We ran LAK on r2SCAN geometries on a Ga atom (bonded to 4 O; 3.65 Å from the defect) at an O vacancy holding one H (charge -1; as H on metal; the missing O was bonded to 2 In and 2 Zn; nearest metals Zn at 1.7 Å, Zn at 2.0 Å, In at 2.3 Å, In at 2.4 Å and Ga at 3.5 Å) in a-In–Ga–Zn–O with cation ratio In:Ga:Zn = 5:1:3 (remark: such values missed their lab check; a learned potential made the glass; it may ionize in a larger cell; metals trap two of the electrons, and in HSE06 such forms are almost never as stable as charge +1) and found that its quadrupole coupling C_Q of ⁷¹Ga is -6.6 MHz.
When a Si dangling bond (backed by three Si) near the interface of SiO2 on Si(001) (model 3) (0.8 Å into the Si from interface 2, total charge 0, reaction: Si• + HCl → Si-Cl + H) is calculated with DFT-r2SCAN (remark: one path at one site in one model; the start was held apart, and is no minimum; the released atom ends up bonded, not free; may include a change elsewhere in the stack; not checked against measurements), the energy of the initial state relative to the neutral dangling bond alone and HCl in the gas is 0.82 eV.
We ran r2SCAN molecular dynamics on one impact of a neutral 25 eV Ne atom on monoclinic-phase HfO2(-111) without adsorbates (normal incidence, impact line 0.80 Å from an O atom 1.2 Å below the top and 1.59 Å from a Hf atom 1.2 Å below the top, slab at 0 K) (remark: not checked against measurements; one trajectory, not a mean) and found that its relaxed depth of the Ne that stays (below the host's highest atom, negative above it) is 2.0 Å, its distance from the Ne that stays to the nearest Hf atom (after relaxing) is 2.26 Å, its number of the slab's bonds left broken (between the atoms that remain, after relaxing) is 1 and its number of new bonds in the slab (between the atoms that remain, after relaxing) is 0.00.
We ran DFT-r2SCAN on vacancy-mediated K diffusion in NbAl3 (niobium trialuminide) [I4/mmm] (on the Al sublattice, in a pair with one Al vacancy) and found that its magnetic moment of K (at the transition state) is 0 μB, its relaxation volume (at the transition state) is 14.6 Å³, its shortest K-Nb distance (at the transition state) is 2.75 Å and its shortest K-Al distance (at the transition state) is 2.81 Å.
We ran DD-RSH-CAM on a substitutional B impurity at the In site in InAl7N8 [Cm] (alloy with an ordered atomic arrangement) and found that its highest stable charge is 1 e.
When an As vacancy plus F close to the interface between Al2O3 and the cation-terminated (001) face of In0.5Ga0.5As (4.9 Å deep in In0.5Ga0.5As, from interface 1 at its cation-terminated top (001) face bordering Al2O3) is calculated with HISS (remark: one site in one model; includes a wider rearrangement of the stack; the same calculation in HSE06 missed its lab check), the transition level above valence band of In0.5Ga0.5As (+2/0) is 0.67 eV.
We ran DD-r2SCAN on O on C's site in C [Fd-3m] (net spin 0 μB at charge +2 and 1 μB at charge +1) (remark: such values missed their lab check) and found that its vertical emission energy if radiative (electron capture at charge +2) is 4.33 eV and its vertical photoionization energy (hole release from charge +2) is 1.26 eV.
When the band of the symmetric Ru-C stretch of CH bonded to two C and Ru (one mode per cell) at the reacting site after the step RuCp2 → Ru(C5H5)* + C5H5* on clean Ir(111) (supercell cross-section 1.0 nm²) is calculated with r2SCAN+rVV10 (remark: not checked against measurements; the product may have lower forms), the infrared intensity (per cell, field normal to the surface) is 1.0 km/mol.
We ran G0W0@ωB97X-D3(BJ)//ωB97X-D3(BJ) on gaseous Hf(OEt) (name: ethoxohafnium) (remark: not checked against measurements) and found that its binding energy of occupied level 7 (counted from the highest, with levels of like energy grouped) is 16.2 eV, its binding energy of occupied level 8 (counted from the highest, with levels of like energy grouped) is 16.4 eV, its binding energy of occupied level 9 (counted from the highest, with levels of like energy grouped) is 20.6 eV, its binding energy of occupied level 10 (counted from the highest, with levels of like energy grouped) is 24.2 eV, its binding energy of occupied level 11 (counted from the highest, with levels of like energy grouped) is 30.4 eV and its binding energy of occupied level 12 (counted from the highest, with levels of like energy grouped) is 39.9 eV.
When the reaction NbI5* + H* → NbI4* + HI* on Si-terminated NbSi2(10-12) precovered with 9.8 H per nm² (cell cross-section 1.53 nm^2) is calculated with r2SCAN+rVV10//rev-vdW-DF2 (remark: the same calculation in rev-vdW-DF2 missed its lab check on clean surfaces' barriers; the barrier may be too high, as the path starts above the reactants' lowest state; the surface itself rearranges; the layer rearranges into a higher form than its reference, and a lower one may exist), the energy of the transition state less that on the clean surface, both relative to the gas is 2.03 eV.
When a substitutional Mg impurity at the Al site paired with a substitutional Li impurity at the Al site in 2H-aluminium nitride (ground-state configuration in each charge state) is calculated with DFT-HSE06 (remark: the pair may not be bound; not checked against measurements), the transition level above the valence band top at a hydrostatic volume change of -1.5% (-1/-2) is 1.580 eV, the transition level above the valence band top at a hydrostatic volume change of +1.5% (-1/-2) is 1.594 eV, the transition level above the valence band top at -2% biaxial strain in the (001) plane (-1/-2) is 1.832 eV, the transition level above the valence band top at +2% biaxial strain in the (001) plane (-1/-2) is 1.357 eV, the transition level above the valence band top at -1% strain under uniaxial stress along [100] in the most favourable orientation (-1/-2) is 1.648 eV and the transition level above the valence band top at +1% strain under uniaxial stress along [100] in the most favourable orientation (-1/-2) is 1.563 eV.
We ran DFT-r2SCAN on vacant N site near the boundary between Al2SiO5 and GaN(0001) (d = 3.5 Å from interface 2 into GaN, (000-1) N-face of GaN abutting Al2SiO5, NN: 4 Ga) (remark: one site in one model; shallow levels aren't counted) and found that its stable charge with the Fermi level at the VBM of GaN is 3 e and its stable charge with the Fermi level at the CBM of GaN is 1 e.